S added to a Si dangling bond backed by two C and one N, near the interface between nitrided SiO$_2$ and the (11$\bar{2}$0) face of 4H-SiC (interface 2, depth 0.7 Å on the 4H-SiC side) was studied in HISS (remark: one site in one model; the site was built around H, so may be tight; a lower structure may be missing; not checked against measurements), where its binding energy (positive if bound) relative to a free S atom (charge +1 before and after) equals 1.08 eV, its binding energy (positive if bound) relative to a free S atom (charge 0 before and after) equals 2.86 eV, its binding energy (positive if bound) relative to a free S atom (charge -1 before and after) equals 4.27 eV, its binding energy (positive if bound) relative to a free S atom (Fermi level at the VBM of 4H-SiC) equals 1.20 eV, its binding energy (positive if bound) relative to a free S atom (Fermi level at mid-gap of 4H-SiC) equals 2.88 eV and its binding energy (positive if bound) relative to a free S atom (Fermi level at the CBM of 4H-SiC) equals 4.27 eV.